| Compound | Space group | System | Functional | Remark | Result |
|---|---|---|---|---|---|
| KTe (11$\bar{2}$0) | P6$_{3}$/mmc, No. 194 | 13.9-Å-thick slab | N12 | - | ionization potential 3.5 eV |
| RuOsPO$_{5}$ | C2/c, No. 15 | - | DFT (r2SCAN) | - | electronic DOS in a window of about ±0.4 eV centered on the Fermi energy 0.138 states/eV per atom; excess enthalpy over a mechanical mixture of I41/amd Os$_{2}$PO$_{5}$ and I41/amd Ru$_{2}$PO$_{5}$ -5.236 meV/atom |
| BaSr$_{5}$O$_{6}$ | C2/m, No. 12 | - | SevenNet-l3i5 (machine-learned potential) | - | formation energy per atom -2.7 eV per atom |
| Cs$_{2}$BaCd$_{2}$O$_{4}$ | C2/m, No. 12 | - | DFT (r2SCAN) | - | cell volume per atom 23 Å^3/atom |
| LiLa2SbO6 | P21/c | neutral H interstitial, 40-atom cell, from the pure elements | WC | doubtful: it includes the strain energy of another functional's geometry | energy of formation 1.5 eV |
| Ti3SiGe2 | P63/mmc | Nb substituting for Ti (next to 6 Ge), 1 in 18 | HISS | - | electronic DOS in a window of about ±0.4 eV centered on the Fermi energy 0.240 states/eV per atom |
| Cu2HgSiS3Se | Cm | (010) surface, 15.5 Å film | hybrid DFT (HSE06) | - | ionization potential 6.3 eV |
| Ca$_{2}$MgPt$_{4}$Si$_{3}$ | P$\bar{4}$m2, No. 115 | neutral Si antisite on the Pt site (site 2 of 3), 30-atom supercell, elemental reference states | PET-OMAD-S (machine-learned potential) | - | energy of formation 1.4 eV |